Calculated properties

With RPBE//r²SCAN+rVV10, we obtain for the etch step (*O)SiF3 + SF4(g) → *OSF3 + SiF4(g) (SF4 breaking the last Si-O back bond; once the site has reacted with 2 HF) on amorphous SiO₂ with a surface OH density of 4.1 nm⁻² (reaction site: Si, initial bonds to F: 1.56, 1.57 and 1.57 Å, to O: 1.60 Å, bond broken: 1.60 Å, cell area: 1.45 nm²) (remark: not checked against measurements; one patch of a glass that a learned potential made; one site of one small amorphous model; the surface is metastable, as it has a lower form) an E_ads = E(surface + reactant) − E(surface) − E(reactant) of 0.08 eV, a reaction energy from separated reactants to separated products of 0.41 eV, a ΔE_rxn (separated reactants → separated products, best site found) of -0.33 eV and a final-state energy relative to the separated reactants (products still adsorbed) of 0.61 eV. Calculations on the etch step (*Si)SiCl3 + HCl(g) → *SiH + SiCl4(g) (HCl breaking the last Si-Si back bond; once the site has reacted with 2 HCl) on Si(111) covered by 1 ML H (one per top Si atom) (simulation cell with a 1.15 nm² cross-section parallel to the surface) with rev-vdW-DF2//r²SCAN+rVV10 (remark: not checked against measurements) yield an E_ads of the reactant prior to reaction (more negative = stronger binding) of -0.18 eV and an overall reaction energy at the most favorable site found, separated reactants to separated products of -1.13 eV.